First-principles data

Calculations on neutral antisite zinc on the rhodium sublattice (Zn_Rh) in intermetallic HfRh2Zn (P4/mmm) (32-atom cell, from the pure elements) with GGA-PBEsol yield a defect formation energy of 2.76 eV.
Calculations on neutral lithium in an interstitial position (Li_i) in ordered CdS0.5Se0.5 (Pm) (24-atom cell, from the pure elements) with LDA (remark: doubtful: it includes the strain energy of another functional's geometry) yield a defect formation energy of -0.77 eV.
With GGA-PBEsol, we obtain for neutral antisite arsenic on the aluminum sublattice (As_Al) (site 1 of 2) in Al2Ga6AsSb7 (P3m1) (48-atom cell, from the pure elements) a defect formation energy of 1.38 eV.
Calculations on neutral antisite zinc on the cadmium sublattice (Zn_Cd) (site 1 of 3) in magnesium cadmium zinc sulfide (Mg2Cd3Zn3S8) (Pm) (32-atom cell, from the pure elements) with r²SCAN yield a defect formation energy of -0.29 eV.
Calculations on a neutral He interstitial in HgSnAs2 (I-42d) (32-atom cell, from the pure elements) with r2SCAN+rVV10 (remark: doubtful: it includes the strain energy of another functional's geometry) yield a defect formation energy of 0.52 eV.
Calculations on neutral antisite aluminum on the gallium sublattice (Al_Ga) (site 4 of 5) in Al2Ga5P4Sb3 (Cm) (42-atom cell, from the pure elements) with PET-OMat-S (machine-learned potential) yield a defect formation energy of -0.08 eV.
With HSE, we obtain for neutral antisite copper on the nickel sublattice (Cu_Ni) (site 2 of 4) in intermetallic RhNi4CuAl6 (Amm2) (24-atom cell, from the pure elements) (remark: doubtful: it includes the strain energy of another functional's geometry) a defect formation energy of 0.96 eV.
With HSE, we obtain for a neutral cesium monovacancy (V_Cs) in CsH2N (P1) (52-atom cell, from the pure elements) (remark: doubtful: it includes the strain energy of another functional's geometry) a defect formation energy of 3.03 eV.
With GGA-PBEsol, we obtain for a neutral indium monovacancy (V_In) (site 1 of 2) in indium aluminum antimonide (In4Al3Sb7) (Imm2) (28-atom cell, from the pure elements) (remark: doubtful) a defect formation energy of 2.37 eV.
With GGA-PBEsol, we obtain for neutral oxygen in an interstitial position (O_i) in intermetallic SrZr2Pt2 (I4/mmm) (25-atom cell, from the pure elements) a defect formation energy of -3.26 eV.
Calculations on a neutral silicon monovacancy (V_Si) in Hg2SiS4 (I-4) (35-atom cell, from the pure elements) with GGA-PBEsol yield a defect formation energy of 4.18 eV.
With HSE, we obtain for a neutral Ca-on-Zr antisite in CaZrCu2 (P4/mmm) (32-atom cell, from the pure elements) (remark: doubtful: it includes the strain energy of another functional's geometry) a defect formation energy of 0.20 eV.
With HSE06+D3(BJ), we obtain for a neutral sulfur monovacancy (V_S) (next to 1 Ta and 2 Zr) in tantalum zirconium sulfide (TaZrS4) (P2/m) (24-atom cell, from the pure elements) (remark: doubtful: it includes the strain energy of another functional's geometry) a defect formation energy of 3.76 eV.
With rSCAN, we obtain for a neutral C interstitial in Hf4BC3 (Pm-3m) (32-atom cell, from the pure elements) (remark: doubtful: it includes the strain energy of another functional's geometry) a defect formation energy of 0.59 eV.
With LDA, we obtain for a neutral Co-on-Si antisite in YCo2Si2 (I4/mmm) (25-atom cell, from the pure elements) (remark: doubtful: it includes the strain energy of another functional's geometry) a defect formation energy of 2.52 eV.
With r²SCAN, we obtain for neutral antisite ruthenium on the hafnium sublattice (Ru_Hf) (site 2 of 3) in intermetallic Hf5ZrRu6 (Cmmm) (36-atom cell, from the pure elements) a defect formation energy of 3.31 eV.
With HSE, we obtain for neutral antisite selenium on the sulfur sublattice (Se_S) (site 1 of 2) in Zn3Cd3S4Se2 (P1) (36-atom cell, from the pure elements) (remark: doubtful: it includes the strain energy of another functional's geometry) a defect formation energy of 0.17 eV.
Calculations on neutral oxygen in an interstitial position (O_i) in Al5In2AsSb6 (Imm2) (28-atom cell, from the pure elements) with HSE yield a defect formation energy of -1.82 eV.
Calculations on a neutral tin monovacancy (V_Sn) in zinc tin arsenide (Zn2SnAs3) (Cc) (36-atom cell, from the pure elements) with GGA-PBEsol yield a defect formation energy of 1.35 eV.
With r2SCAN+D3(BJ), we obtain for neutral antisite phosphorus on the indium sublattice (P_In) (site 1 of 3) in ordered In0.5Al0.5P (Cm) (36-atom cell, from the pure elements) (remark: doubtful: it includes the strain energy of another functional's geometry) a defect formation energy of 2.53 eV.
With mBEEF, we obtain for a neutral nitrogen monovacancy (V_N) (site 1 of 3) in zirconium titanium nitride (Zr5TiN6) (P-3m1) (36-atom cell, from the pure elements) (remark: doubtful: it includes the strain energy of another functional's geometry) a defect formation energy of 3.31 eV.
With SCAN+rVV10, we obtain for a neutral B interstitial in Ta4Nb2C3 (P3m1) (36-atom cell, from the pure elements) (remark: doubtful: it includes the strain energy of another functional's geometry) a defect formation energy of -0.35 eV.
With r2SCAN+SOC, we obtain for neutral antisite scandium on the gallium sublattice (Sc_Ga) in scandium gallium oxide (Sc6Ga2O) (Fm-3m) (36-atom cell, from the pure elements) a defect formation energy of 2.26 eV.
With r2SCAN+rVV10, we obtain for neutral antisite palladium on the tellurium sublattice (Pd_Te) (site 1 of 5) in zirconium palladium telluride (Zr2Pd3Te10) (P-1) (30-atom cell, from the pure elements) (remark: doubtful: it includes the strain energy of another functional's geometry) a defect formation energy of 0.93 eV.